Compound; Space group; System; Method; Total spin moment per cell [μ_B]; Maximum local spin moment [μ_B]
Sc2SiO5; I41/amd; neutral Si vacancy, 32-atom cell; BEEF-vdW; 4.001; 0.705